HSE run on PdBiS (space group P213), neutral Pd-on-S antisite, 24-atom cell finished: electronic density of states near the Fermi level (within about 0.4 eV) = 0.306 states/eV per atom
HSE run on tetragonal Pt₄Ag₅ (space group I4/mmm), (110) surface, 12.0 Å thick film finished: electronic density of states near the Fermi level (within about 0.2 eV) = 0.366 states/eV per atom
SOGGA11 run on InGaS2 (space group I4/mcm), Cd substituting for Ga, 1 in 8 finished: electronic density of states near the Fermi level (within about 0.4 eV) = 0.187 states/eV per atom
EAM (force field) run on triclinic Fe₄PdNi₇ (space group P-1) finished: lowest ω_opt(Γ) (< 0 if imaginary) = 94.48 cm⁻¹